According to ωB97M-V//ωB97X-D3(BJ), the gas-phase dissociation SnMeCl3⁺ → SnCl3⁺ + CH3 (remark: not checked against measurements) has a dissociation energy (T = 0 K) of 1.12 eV.